* SeTeTi in P3m1, freestanding sheet, 3 layers thick: PBE+D3(BJ) average nearest-neighbour interatomic distance 2.609 angstrom, vertical distance between the top and bottom atoms 15.81 angstrom, average layer spacing d_avg 6.250 angstrom
* ilmenite magnesium metatitanate(0001), d_slab = 18.5 Å: PBEsol specific surface energy 1.12 J m⁻²
* Ge2Si2TaTi(1 0 0) in C2, d_slab = 4.2 Å: r2SCAN DOS within ~0.2 eV of E_F 0.434 states/eV per atom
* CuO in P42/mmc, (101) surface, 5.1 Å film: PBEsol work function Φ 5.71 eV; vs lab value: CuO (C2/c): work function = 5.34 eV (photoemission)